Within RPBE, grain boundary diffusion of Au along the Σ5 (310)[001] symmetric tilt grain boundary in fcc Cu (remark: the same calculation in r2SCAN missed its lab check) is found to have an activation enthalpy of diffusion in the [001] direction, including any defect formation enthalpy of 1.20 eV, an activation enthalpy of diffusion in the [1-30] direction, including any defect formation enthalpy of 1.36 eV, a change in diffusion activation energy from bulk to boundary (direction of lowest activation energy) of -0.36 eV and a segregation-corrected activation energy difference, Q_gb + E_seg − Q_bulk (easiest direction) of -0.88 eV.
the elementary step Al(CH₃)₃F* + * → Al(CH₃)₂F* + CH₃* on Rh(111) was studied in r²SCAN+rVV10//rev-vdW-DF2 (remark: this method puts whole depositions too far uphill; a bond is so stretched that an adsorbate may be little more than its pieces; a pose with a barely broken bond is lower; the slab's lower magnetic state isn't used), where its reaction energy at infinite separation of the adsorbed species equals -1.75 eV.
A Ga atom (bonded to 5 O at 1.88 to 2.05 Å) in amorphous 2:2:1 indium-gallium-zinc oxide (defect-free, quenched sample 1) was studied in DFT (r2SCAN) (remark: such values missed their lab check; a learned potential made the glass; the sign means little, as η is near 1), where its ⁷¹Ga quadrupole coupling constant (C_Q) equals -25.0 MHz and its asymmetry parameter of the nuclear quadrupole interaction equals 0.97.
The reaction O-H* + MoOF4 → O-MoOF3* + HF on amorphous HfO₂ with 6.7 OH/nm² (1.19 nm² cell) was studied in optB88-vdW//r²SCAN+rVV10 (remark: not checked against measurements; one patch of a glass that a learned potential made), where its final-state energy with products adsorbed, relative to reactants at infinite separation equals -1.30 eV, its reaction energy between isolated reactants and isolated products equals -0.63 eV, its ΔE_rxn (separated reactants → separated products, surface annealed) equals -1.31 eV and its product desorption energy equals 0.67 eV.
Within PBE0-D3(BJ), the gas-phase reaction GaH2(iPr) → GaH + C3H8 (remark: not checked against measurements) is found to have a ΔH_rxn at 298 K of 39.1 kJ mol⁻¹ and a ΔS_rxn at 298 K and 1 bar of 124 J/(mol K).
the aqueous cleavage of the Si-B bond of SiH2(OH)-BH3⁻ (a cluster model of boron-doped silicon) by water (3 further explicit waters, in pure water, direct path with no adduct) was studied in ωB97M-V/SMD//B3LYP-D4 (remark: this method missed its lab check), where its in vacuo electronic energy contribution to the free energy of activation at 25 °C equals 48.3 kJ mol⁻¹, its implicit-solvent correction to the activation free energy at 25 °C equals 56.4 kJ mol⁻¹, its ZPE part of the Gibbs barrier (25 °C) equals 0.8 kJ mol⁻¹, its thermal enthalpy component of the free energy barrier at 25 °C equals -2.7 kJ mol⁻¹ and its entropic component of the activation free energy (−TΔS, 25 °C) equals 43.7 kJ mol⁻¹.
The (V_O + Hᵢ) complex in corundum (Al₂O₃) (charge +1, C2 symmetry, local vibrational mode: the 2nd highest of 3) was studied in HSE06 at r²SCAN's lattice (remark: the H fills the vacancy), where its harmonic frequency ω equals 1136 1/cm.
An O atom (bonded to 2 Ga and 2 Zn; 3.59 Å from the defect) at interstitial H (charge -1; as a hydroxyl; nearest metals Zn at 2.3 Å, Ga at 2.5 Å, Zn at 2.8 Å, Ga at 2.9 Å and Ga at 3.2 Å) in InGaZnO₄ in the amorphous phase was studied in DFT (r2SCAN) (remark: such values missed their lab check; a learned potential made the glass; it may ionize in a larger cell; metals trap two of the electrons, and in HSE06 such forms are almost never as stable as charge +1; includes a lasting rearrangement of the glass), where its oxygen-17 quadrupolar coupling C_Q equals -2.78 MHz and its asymmetry parameter of the nuclear quadrupole interaction equals 0.17.
Within PBEsol ΔSCF on r²SCAN+rVV10 geometries, a C atom (bonded to F and 2 C, and to Mo of the surface) of intact adsorbed hexafluorobutadiene on bare Mo(110) (coverage 0.89 per nm²) (remark: its lab check passed, but had no case like this; at best metastable, as a reacted form is lower) is found to have a C 1s binding energy (referenced to the Fermi level, calibrated to one measured line) of 286.09 eV.
an unsupported 6-cation-layer (010) slab cleaved from ferroelectric o-ZrO₂ (Pca21) (polar axis c, with 1 NH3 taken up on each face per 27 Å² cell) was studied in r²SCAN+rVV10 (remark: not checked against measurements; sensitive to the arrangement of H), where its magnitude of the vacuum-level step across the film equals 0.00 eV and its ionisation energy change ΔIE from the bare film (bulk band-edge reference, two-face average) equals -1.98 eV.
Within binary-encounter-Bethe (BEB) theory on Hartree-Fock orbitals with an ωB97M-V threshold, gaseous SnMeF2 (name: difluoro(methyl)tin) (remark: not checked against measurements) is found to have an electron-impact TICS at 10 eV of 0.0592 Å², an electron-impact TICS at 12 eV of 0.245 Å², an electron-impact TICS at 15 eV of 0.621 Å², an electron-impact TICS at 20 eV of 1.95 Å², an electron-impact TICS at 30 eV of 4.46 Å² and an electron-impact TICS at 50 eV of 6.81 Å².
the gas-phase reaction TaI4 → TaI3 + I was studied in PBE0-D3(BJ), where its ΔH_diss(298 K) of the bond equals 301.3 kJ mol⁻¹ and its ΔS_rxn at 298 K and 1 bar equals 149 J/(mol K).